Simulation summary

At the HISS level, a (11-20) slab of CuSrAs (film thickness ~8 Å, plane indexed on the ordered lattice) shows a calculated E_g^dir of 1.076 eV.
At the OFR2 level, GaAlBAs3 (Imm2) shows a calculated E_g^dir of 0.777 eV.